Simulation summary

clean TiN(100) surface, surface Ti atom (bonded to H and 5 N; 0.1 Å below the adsorbate-free surface's top heavy atom; one of 4 alike) beside reacted trisilylamine (rearranged), coverage 0.86 × 10¹⁴ cm⁻² by r²SCAN ΔSCF on r²SCAN+rVV10 geometries (remark: its lab check passed, but had no case like this; its calibration, in a metal, may not carry over; other products may be lower) -> EB(Ti 2p3/2) (EF = 0, calibrated to one experimental line) 454.71 eV
alpha-aluminum(III) oxide, substitutional La impurity at the Al site (LaAl), charge +1, spin 1/2, about C1 symmetry, nucleus: Al with 6 O at 1.78 to 2.22 Å, 2.22 Å from the atom with the most spin by PBEsol on HSE06 geometries -> ²⁷Al quadrupolar coupling constant -7.88 MHz, spin density integrated over the atom's Voronoi cell -0.002 electrons
MoO₂(NH₃)Cl* → MoO₂Cl* + NH₃* on the Mo/N-terminated β-Mo₂N(001) surface by harmonic transition-state theory on r²SCAN+rVV10//rev-vdW-DF2 (remark: the same calculation in rev-vdW-DF2 missed its lab check on barriers; the program warned about an electronic state; DFT didn't follow the whole path) -> 300 °C reverse rate constant per site at unit coverages, log10(k/s⁻¹) 10.8
beta-trisilicon tetranitride, substitutional Re impurity at the Si site (ReSi), N↑ − N↓ equivalent to 2 μB at q = +1 and 1 μB at q = 0 by DD-r²SCAN (remark: such values missed their lab check) -> energy released on relaxing charge state +1 from the equilibrium geometry of charge state 0 to its own 0.66 eV, Huang–Rhys factor in charge state +1, starting from the geometry of charge state 0 14, effective phonon energy ħΩ in charge state +1, along the +1/0 configuration coordinate 35 meV, energy released on relaxing charge state 0 from the equilibrium geometry of charge state +1 to its own 0.64 eV, Huang–Rhys factor in charge state 0, starting from the geometry of charge state +1 14, effective phonon energy ħΩ in charge state 0, along the +1/0 configuration coordinate 35 meV
amorphous Ta₂O₅ with 4.7 OH/nm², reaction O-[C3H9Si]* + MoCl5 → O-MoCl4* + [C3H9Si]Cl at a full inhibitor layer of (dimethylamino)trimethylsilane (bound by SiMe3(NMe2) + H* → SiC3H9* + C2H7N; 3.9 per nm²), less one molecule per cell,, 1.27 nm² supercell by r²SCAN+rVV10 (remark: one patch of a glass that a learned potential made; the slab has a lower form) -> interatomic distance between the reacting silicon and chlorine atoms at the transition state 2.32 angstrom, interatomic distance between the reacting molybdenum and oxygen atoms at the transition state 3.51 angstrom, interatomic distance between the reacting silicon and oxygen atoms at the transition state 2.42 angstrom, interatomic distance between the reacting molybdenum and chlorine atoms at the transition state 2.45 angstrom
bare Co(0001), reaction [C5H7O2]* + HfCl4 → Cl* + [C5H7O2]HfCl3* at a full inhibitor layer of acetylacetone (enol) (bound by Hacac → C5H7O2* + ½ H2; 2.7 per nm²), 1.47 nm² cell by optB88-vdW//r²SCAN+rVV10 (remark: not checked against measurements) -> energy of the adsorbed products relative to the separated reactants -1.05 eV
Si₀.₅Ge₀.₅(100)-2×1 with one H per dimer atom, post-replacement of 4.9 H/nm² with I, 1.23 nm² surface cell by r²SCAN+rVV10 (remark: one random arrangement of the alloy) -> mean net atomic charge (Bader) of added I with 1 Ge neighbours -0.32 e, r(I-Ge), average bond length for added I atoms bonded to 1 Ge 2.538 angstrom
a-InGaZnO₄ at a low density of 5.24 g/cm³, O atom (bonded to 2 Ga and 1 Zn; 2.58 Å from the defect) at an O vacancy (charge +2; the missing O was bonded to 1 Ga and 2 Zn; nearest metals Zn at 1.9 Å, Zn at 2.0 Å, Ga at 2.2 Å, Zn at 3.3 Å and Ga at 3.5 Å) by HSE06 on r²SCAN geometries (remark: such values missed their lab check; a learned potential made the glass) -> C_Q(¹⁷O) -5.24 MHz